DFT (PBEsol) run on Sc2V2Ge2N (No. 139), Vac(Sc)⁰ defect, cell size N_atoms = 35 finished: electronic DOS in a window of about ±0.4 eV centered on the Fermi energy = 0.737 states/eV per atom
HSE06 hybrid DFT run on A15 V3Si (No. 223), Cr(V) defect, dopant: Cr, 4.17% (remark: doubtful: the cells may differ in a second way, such as a distortion that only some of them made, so their differences needn't come from the stated change) finished: electronic DOS in a window of about ±0.4 eV centered on the Fermi energy = 0.821 states/eV per atom
DFT-LDA run on strontium palladium phosphide SrPd3P (No. 12), Au(Pd) defect (12-fold site), substitution level 1/18 finished: electronic DOS in a window of about ±0.4 eV centered on the Fermi energy = 0.411 states/eV per atom
r²SCAN+SOC run on intermetallic SrLa3MgIn3 (No. 160) finished: electronic DOS in a window of about ±0.4 eV centered on the Fermi energy = 0.640 states/eV per atom